Calculated properties

bare C54-TiSi2(001), N atom (bonded to 2 C and Ti; one of 2 alike) of intact adsorbed Ti(NMe2)4, coverage 0.64 per nm² | RPBE ΔSCF on r²SCAN+rVV10 geometries (remark: its lab check passed, but had no case like this; the thin slab distorts; the surface is metastable, as it has a lower form; partly dissociated, with a bond stretched by over 18%) | N 1s BE (vs. E_F, one-point calibration to experiment) 397.86 eV
gas-phase dissociative electron attachment e⁻ + NbEtF4 → NbEtF3 + F⁻ | CCSD(T)//ωB97X-D3(BJ) (remark: not checked against measurements) | E_th (thermochemical, 0 K) 2.07 eV
Si(100)-2×1 saturated with one NH2 and one H per dimer (NH2 groups aligned on one side of the row), band of the symmetric Si-C stretch of CH3 bonded to Si (one mode per cell) at the reacting site after the step N-H* + SiMe3(NMe2) → N-SiMe3* + HNMe2, 1.2 nm² cell | r²SCAN+rVV10 (remark: the product may have lower forms) | harmonic normal-mode frequency 590 cm⁻¹ | harmonic frequency with H replaced by D 525 cm⁻¹
Ti(0001) with 3.4 I per nm² on its terrace, etch step *TiI2 + *I → TiI3(g) (the Ti is an adatom, and takes I from the terrace), 1.19 nm² cell | r²SCAN+rVV10 (remark: not checked against measurements; r2SCAN+rVV10's magnetism here may be an artefact; the product is barely a minimum; the saddle may be that of another motion) | activation energy of the reverse reaction, measured from the adsorbed products 0.01 eV
Bi3SbTe6 (R-3m), W interstitial, an ordered alloy | DD-RSH-CAM (remark: a lower state may be missing; this method missed its lab check) | highest stable defect charge state 3 e | lower end of the stable charge-state range 0.00 e
a-Ga2O3, reaction Ga-O + H2 → Ga-H + H-O of one molecule with one Ga-O bond, at one 1.79 Å bond picked for a low transition state, with the attacked Ga bonded to 4 O, and the leaving O to 2 Ga at an angle of 103° to the bond | rev-vdW-DF2 on r²SCAN+rVV10 geometries (remark: barely checked against measurements; a learned potential made the glass; other bonds change too; probably about 0.2 eV too low, to judge by coupled cluster on molecules; the search is unsure in glasses with a metal; reducing the cations instead may be far more favourable; includes a lasting rearrangement of the glass) | energy of the transition state with respect to the separated reactants (free molecule and glass) 0.38 eV
amorphous multicomponent oxide with In, Ga and Zn cations in a mole ratio of 1:1:4, Ga atom (bonded to 4 O; 2.44 Å from the defect) at interstitial H (charge +1; as a hydroxyl; nearest metals Zn at 2.3 Å, Ga at 2.4 Å, Zn at 2.5 Å, Ga at 2.6 Å and Zn at 3.1 Å) | LAK on r²SCAN geometries (remark: such values missed their lab check; a learned potential made the glass; includes a lasting rearrangement of the glass) | nuclear quadrupole coupling constant C_Q of ⁷¹Ga -13.8 MHz
AlN, Pd atom occupying an Al lattice site, charge +2, spin 1/2, about Cs symmetry, nucleus: Pd with 4 N at 1.96 to 2.00 Å, part of the defect and with the most spin | PBEsol on HSE06 geometries (remark: transition-metal guests' couplings missed their lab check; the orbital term is left out, and may be large) | Pd-105 anisotropic hf coupling b (A_parallel = a_iso + 2b) 26.4 MHz
a-Ga-Zn-O (cation ratio Ga:Zn = 1:1), Zn atom (bonded to 4 O; 2.80 Å from the defect) at interstitial H (charge +1; as a hydroxyl; nearest metals Zn at 2.5 Å, Ga at 2.5 Å, Ga at 2.5 Å, Ga at 2.6 Å and Zn at 2.8 Å) | r2SCAN (remark: not checked against measurements; a learned potential made the glass; includes a lasting rearrangement of the glass; without the cell's charged background, about 0.2 eV higher per unit of positive charge; with the core hole its sign may differ) | Zn 1s binding energy shift in the initial-state approximation, relative to the Zn mean in the pristine film -0.04 eV | Zn 1s binding energy shift without final-state effects, relative to the same atom in the absence of the defect 0.04 eV
zinc-blende Si0.5Ge0.5, pair made of the Si vacancy and a B atom occupying a Ge lattice site, an ordered alloy, charge +1, C3v symmetry | r2SCAN | average B–Si bond length (3 bonds of the defect B, 64-site supercell, single k-point) 2.035 angstrom | total spin moment m_spin 0 Bohr magnetons
alpha-cristobalite SiO2 (101) surface carrying 4.9 × 10¹⁴ NH2/cm², band of the antisymmetric N-H stretch of weakly hydrogen-bonded NH2 bonded to Hf and Si (one mode per cell) at the reacting site after the step N-H* + HfCl4 → N-HfCl3* + HCl, 1.6 nm² cell | PBEsol (remark: such values missed their lab check in r2SCAN+rVV10; one of several forms of this termination; the product may have lower forms) | harmonic normal-mode frequency 3390 cm⁻¹
hexagonal La2O3 (P-3m1), pair made of the O vacancy and a F atom occupying an O lattice site, charge -3, spin 1, on the O site with 6 La at a mean 2.73 Å and the O site with 4 La at a mean 2.39 Å, about C1 symmetry, nucleus: O with 4 La at 2.30 to 2.46 Å, 2.43 Å from the atom with the most spin | PBEsol on HSE06 geometries (remark: the ground state is unsure) | isotropic ¹⁷O hyperfine constant A_iso -0.04 MHz | A_dip(¹⁷O) (A∥ = A_iso + 2A_dip) 1.20 MHz | eQV_zz/h at the ¹⁷O nucleus -1.09 MHz | net spin within the atom's Voronoi cell 0.102 electrons